## tetragonal SrTiO3(001) with SrO termination, initially bare, after uptake of 14.9 HF/nm², 1.21 nm² surface cell
r2SCAN+rVV10 results
remark: a rebuilt layer, which a real surface needn't reach; from a provisional projection
initial mean ICOHP of intact Ti–O backbonds, surface Ti later bonded to 1 added F: -4.44 eV
mean ICOHP per intact Ti–O back bond in the modified surface, surface Ti carrying 1 added F: -4.70 eV